First-principles data

[GGA-PBEsol] rhombohedral BaBiO3 (R-3), Y substituting for Ba, 1 in 6: energy of substitution = -1.55 eV